Formula & Space group & System & Method & Remark & Smallest interatomic separation [Å] \\
\hline
Mg2Cd2HgTeSe4 & C2 & (100) surface, 14.5 Å film & r²SCAN & doubtful: the cells may differ in a second way, such as a distortion that only some of them made, so their differences needn't come from the stated change & 2.414 \\
W4Re & C2/m & - & GGA-PBE & - & 2.717 \\